First-principles data

Task: estimate the HSE06 ΔSCF on r2SCAN+rVV10 geometries result for a surface In atom (bonded to 5 O, and to N of the adsorbate; 1.6 Å below the adsorbate-free surface's top heavy atom) beside the adsorbed product of the step O-H* + ZrCp(NMe2)3 → O-Zr(C5H5)(NMe2)2* + HNMe2 on hydroxylated cubic bixbyite In2O3(111) (3.4 bridging OH/nm²) (coverage 0.56 per nm²) (remark: its lab check passed, but had no case like this; the product may have lower forms).
Answer: core-level In 3d5/2 binding-energy shift (relative to the substrate's own line) 0.22 eV